DFT results

beta-GaS (P6₃/mmc) was studied in rev-vdW-DF2, where its ρ equals 3.85 g/cm³ and its energy above the convex hull of competing phases equals -91 meV per atom. As measured, it has a density of 3.864 g/cm³.

Within an independent-particle absorption spectrum (r²SCAN, shifted to HSE06's gap), orthorhombic LiSrAs (lithium strontium arsenide) (Pnma) (remark: 0.51 eV above the gap) is found to have a photon energy at which the absorption coefficient reaches 1 μm⁻¹ of 2.19 eV.

Within r²SCAN+rVV10, cubic In₃Se₄ (indium selenide) (P4̄3m) is found to have a bulk modulus K of 30 GPa.

monoclinic Cu₂ZnSnTe₂Se₂ (C2) was studied in r²SCAN+rVV10, where its ρ equals 5.91 g/cm³, its energy above the convex hull of competing phases equals 43 meV per atom and its cohesion energy equals 3.31 eV per atom.

Within r2SCAN, tetragonal intermetallic BaIn₂Al₂ (I4/mmm) is found to have an average volume per atom of 26.6 Å³ per atom.

Within r2SCAN, tetragonal Zr₄Co₄Ge₇ (zirconium cobalt germanide) (I4/mmm) is found to have a γ_min for Γ-point modes with ω > 50 cm⁻¹ of 0.96, a mode Grüneisen parameter γ_i for the highest zone-centre optical mode of 2.15, a slope of wavenumber versus pressure for the highest mode at the Brillouin zone centre of 4.07 cm⁻¹ per GPa, a frequency of the highest optical mode at q = 0 neglecting LO–TO splitting of 297 1/cm, a pressure derivative of the highest Raman-active phonon frequency of 2.65 cm⁻¹ per GPa and a B (hydrostatic compression) of 157 GPa.

Within an optimally tuned hybrid, calcite-type ScBO₃ is found to have a theoretical bandgap of 7.67 eV.

tetragonal Mg₃NiO₄ (magnesium nickel oxide) (I4/mmm) (temperature: 300, grain: 20) was studied in r²SCAN+U (remark: without scattering by spins), where its maximum directional κ_L at 300 K from the r2SCAN+U phonon Boltzmann transport equation equals 38.11 W/m-K, its κ_l,avg (300 K, isotopically pure, BTE, r²SCAN+U) equals 38.95 W/m-K, its κ_L along a at 300 K (BTE, r2SCAN+U) equals 38.11 W/m-K, its b-axis κ_L at 300 K from the phonon BTE with r2SCAN+U equals 38.11 W/m-K and its c-axis lattice thermal conductivity at 300 K from the Boltzmann transport equation with r2SCAN+U equals 35.14 W/m-K.

Within Boltzmann equation in r²SCAN, AgMgGaSe3 (Cc) (temperature: 300) is found to have an average κ_L (r2SCAN, 300 K) of 1.36 W/m-K, a minimum over directions of the lattice thermal conductivity κ_l at 300 K from r2SCAN Boltzmann transport of 1.17 W/m-K, a κ_ph anisotropy ratio (max/min, 300 K, r2SCAN-BTE) of 1.33, an average phonon linewidth-to-frequency ratio at 300 K from the Boltzmann transport equation with r2SCAN of 3.34 % and a wave-like tunneling fraction of the lattice thermal conductivity at 300 K from the Boltzmann transport equation with r2SCAN of 9.44 %.

C15 LaIr₂ was studied in r2SCAN, where its bulk modulus K equals 187 GPa.

Within r²SCAN+U, monoclinic Cr(BF₄)F (C2/c) is found to have a theoretical bandgap of 2.17 eV.

Within r2SCAN, KVO3 (Pbcm) is found to have a net spin moment of 0.00 μB per atom.